C (Fd-3m), As on C's site next to interstitial H, charge 0, C3v symmetry by RPBE at r2SCAN's lattice -> H–As bond length at the defect 1.451 Å